Ag2AuS4TiTl (P-42m, no. 111); vdW-DF3-opt2; energy of formation: -0.57 eV per atom
Be3Cd3Se2Te4 (P3m1, no. 156); PET-MAD-S 1.6 (machine-learned potential); energy of formation: -0.48 eV per atom